Task: estimate the DD-RSH-CAM result for germanium-site ruthenium in Ge4SeS3 [P-1] (atomically ordered alloy, substitution at the 2i Wyckoff site, 3 neighbouring S atoms, average site–S distance 2.44 Å) (remark: a charge may not be stable).
Answer: emission width at 300 K (hole capture at charge -1) 0.37 eV

Task: estimate the r²SCAN result for interstitial O in amorphous Ga-Zn-O with an Ga/Zn atomic ratio of 2/1 (at a site where it rests at charge 0 as a peroxide ion, with O bonded to Ga at 1.90 Å, and O bonded to Zn at 2.05 Å, Zn at 2.08 Å, Ga at 2.19 Å) (remark: a learned potential made the glass; not checked against measurements, and a related check on crystals missed; a single hole may be bound too weakly; one site in one model; includes a lasting rearrangement of the glass).
Answer: effective correlation energy U -0.06 eV